Computed values

PET-OMAD-S (machine-learned potential) gives Ga4P3N (No. 38) a formation energy of -0.30 eV per atom.

PET-OMAD-S (machine-learned potential) predicts that Mo3W (No. 123) has a formation energy of 0.00 eV per atom.

rSCAN predicts that Ti2TaNbCu2Ru2 (Pmmm) (1 + 1 superlattice) (remark: doubtful: it includes the strain energy of another functional's geometry) has a formation energy of -0.24 eV per atom.

MACE-MPA-0 (machine-learned potential) predicts that InAlAg2Te4 (No. 82) (SL with (m, n) = (1, 1)) has a formation energy of -0.36 eV per atom.

DFT-PBE predicts that GaAlSbAs (Pc) (2 + 2 superlattice) has a formation energy of -0.27 eV per atom.

DFT-PBE gives Al2GaTiSb2As2 (No. 115) (SL with (m, n) = (2, 2)) a formation energy of -0.21 eV per atom.

As measured, Na2O (Fm-3m) has a formation enthalpy of -414.22 kJ/mol (298.15 K). PBEsol+D3(BJ) predicts that Na2O (Pn-3m) (remark: doubtful: it includes the strain energy of another functional's geometry) has a formation energy of -1.00 eV per atom.

PET-OMAD-S+D3(BJ) (machine-learned potential) gives RbNaLi2Se4 (P-3m1) (2 + 2 superlattice) a formation energy of -0.74 eV per atom.

DFT-PBEsol predicts that GaAlCO (No. 160) (SL with (m, n) = (2, 2)) has a formation energy of -0.77 eV per atom.

DFT-r2SCAN gives MoTa2 (No. 69) (remark: doubtful: it includes the strain energy of another functional's geometry) a formation energy of -0.07 eV per atom.

DFT-r2SCAN gives AgK2P (No. 63) a formation energy of -0.45 eV per atom.

PET-MAD-S 1.6 (machine-learned potential) gives Cd2STe (P3m1) a formation energy of -0.65 eV per atom.

DFT-PBEsol predicts that AlGaSb2 (No. 156) has a formation energy of -0.11 eV per atom.

DFT-PBE predicts that TaGeSi (No. 43) has a formation energy of -0.28 eV per atom.

DFT-PBEsol gives Pb4S2SeTe (No. 6) a formation energy of -0.45 eV per atom.

DFT-PBE predicts that MgCd3Se2S2 (Cmm2) (1 + 1 superlattice) has a formation energy of -0.80 eV per atom.

DFT-r2SCAN gives ZrHfSO (No. 187) (SL with (m, n) = (2, 2)) a formation energy of -2.06 eV per atom.

SevenNet-0+D3(BJ) (machine-learned potential) gives SnZnO3 (No. 160) a formation energy of -1.51 eV per atom.

DFT (LDA) gives Pb2CSi (No. 115) a formation energy of 1.09 eV per atom.

AM05 gives MgAgY (No. 194) (remark: doubtful: it includes the strain energy of another functional's geometry) a formation energy of -0.20 eV per atom.

DFT (LDA) predicts that a sheet of CdSiSeTe2 (remark: doubtful: it includes the strain energy of another functional's geometry) has a formation energy of -0.05 eV per atom.

DFT-r2SCAN gives ThNBr (No. 129) a formation energy of -2.30 eV per atom.

revPBE predicts that FeSrO2 (No. 123) (remark: doubtful: it includes the strain energy of another functional's geometry) has a formation energy of -1.73 eV per atom.

DFT-PBE predicts that TiZrSi2 (No. 31) has a formation energy of -0.84 eV per atom.